- transition state for conversion of GeCl₃OCH₃ and CH₃OH into GeCl₂(OCH₃)₂ and HCl by homogeneous vapor-phase protonolysis, singlet path: ωB97X-D3(BJ) unsigned imaginary frequency ν_i 194 cm-1, net Hirshfeld charge on the first reactant moiety -0.18 e
- transition state of the gas-phase ligand exchange Rh(C2H4)2(acac) + GeH4 → RhH(C2H4)2 + GeH3OC(CH3)(CHC(CH3)(O)), singlet path, step 2 of 2; acac: acetylacetonate: ωB97X-D3(BJ) unsigned imaginary frequency ν_i 143 cm-1, Rh–Ge distance for the extra bond between the two reactants 2.64 angstrom, order of the additional rhodium-germanium bond between the two reacting species from Mayer analysis 0.46, net Hirshfeld charge on the first reactant moiety 0.01 e
- transition state for conversion of AlH(CH₃)₂ and HBr into AlH(CH₃)Br and CH₄ by homogeneous vapor-phase protonolysis, singlet path: ωB97X-D3(BJ) unsigned imaginary frequency ν_i 555 cm-1, net Hirshfeld charge on the first reactant moiety -0.06 e
- SiH₃N(CH₃)₂ + CF₃ → SiH₂N(CH₃)₂ + CHF₃ TS (abstraction, gas phase), doublet path: ωB97X-D3(BJ) unsigned imaginary frequency ν_i 860 cm-1, net Hirshfeld charge on the first reactant moiety 0.08 e, net unpaired spin population on the atoms from the first reactant 0.36
- transition state of the gas-phase insertion MoCp2Cl2 + SiF2 → Mo(SiClF2)Cp2Cl, singlet path: ωB97X-D3(BJ) (remark: spin-contaminated) unsigned imaginary frequency ν_i 495 cm-1, net Hirshfeld charge on the first reactant moiety 0.30 e, absolute value of the total spin population summed over the first reactant's atoms 0.25
- activated complex of the gas-phase oxygen transfer Pt(CH₃)₂(CO) + N₂O → PtO(CH₃)₂(CO) + N₂, singlet path: ωB97X-D3(BJ) unsigned imaginary frequency ν_i 684 cm-1, net Hirshfeld charge on the first reactant moiety 0.06 e
- transition state of the gas-phase oxidative addition Rh(EtCp) + H2S → RhH(EtCp)(SH), triplet path, step 1 of 2: ωB97X-D3(BJ) unsigned imaginary frequency ν_i 381 cm-1, net Hirshfeld charge on the first reactant moiety -0.09 e, net unpaired spin population on the atoms from the first reactant 1.90
- the transition state of the gas-phase insertion Si(CH3)4 + SiHCl → CH3SiHClSi(CH3)2CH3, singlet path: ωB97X-D3(BJ) unsigned imaginary frequency ν_i 342 cm-1, net Hirshfeld charge on the first reactant moiety 0.12 e
- transition state for conversion of InH₂(CH₃) and H₂ into InH₃ and CH₄ by homogeneous vapor-phase protonolysis, singlet path: ωB97X-D3(BJ) unsigned imaginary frequency ν_i 1614 cm-1, In–H distance for the extra bond between the two reactants 1.87 angstrom, order of the additional indium-hydrogen bond between the two reacting species from Mayer analysis 0.23, net Hirshfeld charge on the first reactant moiety 0.05 e
- transition state of the gas-phase ligand exchange Rh(Me-amd)(CO)2 + AlCl3 → RhCl(CO)2 + Al(Me-amd)Cl2, singlet path, step 1 of 2; Me-amd: N,N'-dimethylacetamidinate: ωB97X-D3(BJ) unsigned imaginary frequency ν_i 76 cm-1, net Hirshfeld charge on the first reactant moiety 0.30 e
- AlH₂(CH₃) + SiH₄ → AlH₃ + SiH₃CH₃ ligand-exchange transition state in the gas phase, singlet path: ωB97X-D3(BJ) unsigned imaginary frequency ν_i 399 cm-1, Al–Si distance for the extra bond between the two reactants 2.61 angstrom, order of the additional aluminum-silicon bond between the two reacting species from Mayer analysis 0.33, net Hirshfeld charge on the first reactant moiety 0.02 e
- transition structure for the gas-phase insertion reaction between AlCl₃ and GeH₂ to give Al(GeH₂Cl)Cl₂, singlet path, step 2 of 2: ωB97X-D3(BJ) unsigned imaginary frequency ν_i 59 cm-1, net Hirshfeld charge on the first reactant moiety -0.12 e